{"formula": "monoclinic BaCuBSe₃(1 0 0)", "sg": "C2/m", "case": "10.3 Å film", "xc": "HSE12s+SOC", "remark": "doubtful: the cells may differ in a second way, such as a distortion that only some of them made, so their differences needn't come from the stated change", "calculated Eg (direct) [eV]": 1.805}
{"formula": "monoclinic ScVO₄", "sg": "C2/c", "case": "silver substitutional on vanadium (Ag_V), 1 in 4", "xc": "LDA", "remark": "doubtful: it includes the strain energy of another functional's geometry", "substitution energy [eV]": 11.4}